Computed values

At the GGA-PBE level, TiW4 (space group Fmmm, no. 69) shows a density of states within about 0.2 eV of the Fermi energy of 0.680 states/eV per atom.
According to PBE+D3(BJ), a 2D sheet of niobium diselenide (space group P63/mmc, no. 194) (2L) has a density of states within about 0.2 eV of the Fermi energy of 0.749 states/eV per atom.
At the GGA-PBE level, a (0001)-oriented hexagonal gadolinium(III) oxide surface (film 6.0 angstroms in thickness) shows a total magnetic moment per atom of 2.80 μB per atom.
According to GGA-PBE, a (001)-oriented TiGeSi surface (space group C2/c, no. 15) (film 8.6 angstroms in thickness) (remark: doubtful: it includes the strain energy of another functional's geometry) has a surface formation energy of 1.65 J m-2.